Calculated properties

According to SevenNet-l3i5 (machine-learned potential), In2PAs (R3m) (remark: without LO-TO splitting) has a top optical phonon of 314 cm-1.
According to r²SCAN, HfNZr (Cmmm, orthorhombic) (-2% uniaxial strain along [010]) (remark: without LO-TO splitting) has a top optical phonon of 572 cm-1.
According to GGA-PBE, a two-dimensional crystal of NiSb₂Te₄ (+2% biaxial strain in its plane) has a work function of 4.34 eV.
At the HSE level, TeZn shows a computed band gap of 2.04 eV. Measurements on it find a band gap of 2.3 eV (bulk).